Calculated properties

C12H11ClN4O4 in P-1, triclinic; r2SCAN+rVV10; Bader volume averaged over C sites: 9.0 Å³; Bader volume averaged over H sites: 5.1 Å³; Bader volume averaged over O sites: 16.7 Å³; Bader volume averaged over N sites: 13.0 Å³; Bader volume averaged over Cl sites: 27.9 Å³
MgZrMn4 in F-43m, cubic; r2SCAN; perceptual lightness L*: 80; a*: 3; colour coordinate b*: 4; chroma in the CIE L*a*b* colour space: 5
AmZr2F12 in C2/m, monoclinic; r2SCAN; size of the spin moment per americium atom with spin-orbit interaction included: 4.35 μB; net spin moment with SOC: 4.80 μB per formula unit
TiVRh6 in P4/mmm; r2SCAN; ε1 at 633 nm: -8.0; optical dielectric constant (imaginary part, 633 nm): 54
Rb2TiCl4 in I4/mmm, tetragonal; r2SCAN+U+rVV10; E above hull: 4 meV per atom; D_calc: 2.93 g/cm³
BaSrZn2 in P4/mmm, tetragonal; r2SCAN; optical reflectivity R at 450 nm: 62 %; optical reflectivity R at 550 nm: 60 %; optical reflectivity R at 633 nm: 61 %; optical reflectivity R at 650 nm: 60 %
Ra2UPuO6 in Fm-3m, cubic; r2SCAN+U shifted to the HSE06 gap; α at 589 nm (direct transitions only): 0.00 per μm; ideal solar conversion efficiency of a 0.5 micron thick PV cell without phonon-assisted absorption: 7.8 %
Rb3Tl2US6 in C2/m, monoclinic; r2SCAN+rVV10; 5f-projected electron count per U site in the occupied bands: 2.7; U 5f-band center vs. EF (occupied states): -1.31 eV; 3p-projected electron count per S site in the occupied bands: 4.6; S 3p-band center vs. EF (occupied states): -1.89 eV